First-principles data

When a sheet of skippenite (Bi2Se2Te) in R-3m (1 layer) is calculated with LDA, the IP is 6.1 eV.
When the (110) surface plane of tetragonal Ca$_{2}$ZnN$_{2}$ in I4/mmm (10.0 Å thin film) is calculated with HSE, the IP is 4.1 eV.
We ran r²SCAN0 on the (11$\bar{2}$0) surface plane of rhombohedral TlInP$_{2}$ in R3m (10.7 Å thin film) and found that its IP is 5.9 eV.
When a sheet of BiSbSe2Te in R3m (1 layer) is calculated with HSE (remark: doubtful), the IP is 5.9 eV.